Simulation summary

gas-phase dissociation GeHMe → GeMe + H; r²SCAN-D4//ωB97X-D3(BJ) (remark: not checked against measurements); energy required to break the bond at T = 0 K 2.82 eV
symmetric cleavage of gas-phase As2H4 to give AsH2 + AsH2, parent molecule: diarsane; r²SCAN-D4//ωB97X-D3(BJ) (remark: not checked against measurements); energy required to break the bond at T = 0 K 1.99 eV
gas-phase dissociation Mo(MeCp)(CO) → Mo(CO) + MeCp; PBE0-D3(BJ)//ωB97X-D3(BJ) (remark: not checked against measurements; a ground state's spin is unsure); energy required to break the bond at T = 0 K 3.93 eV
unimolecular gas-phase decomposition of Mo(C2H4)(CO)5 to Mo(CO)5 + C2H4; r²SCAN-D4//ωB97X-D3(BJ) (remark: not checked against measurements); energy required to break the bond at T = 0 K 1.19 eV
removal of one fluorine atom from an isolated CF3CHF molecule to leave C2HF3, parent molecule: 1,2,2,2-tetrafluoroethyl radical; PBE0-D3(BJ)//ωB97X-D3(BJ) (remark: not checked against measurements); energy required to break the bond at T = 0 K 2.94 eV
gas-phase dissociation GaCl2(Me-amd) → GaCl(Me-amd) + Cl, Me-amd: N,N'-dimethylacetamidinato; PBE0-D3(BJ)//ωB97X-D3(BJ) (remark: not checked against measurements); energy required to break the bond at T = 0 K 4.46 eV
gas-phase dissociation MoO2Cl(NMe2) → MoO2(NMe2) + Cl; B2GP-PLYP-D3(BJ)//ωB97X-D3(BJ) (remark: not checked against measurements); energy required to break the bond at T = 0 K 4.50 eV
the gas-phase dissociation FeF(CO)3 → Fe(CO)3 + F; ωB97M-V//ωB97X-D3(BJ) (remark: not checked against measurements; far from the other functionals; a ground state's spin is unsure); energy required to break the bond at T = 0 K 4.68 eV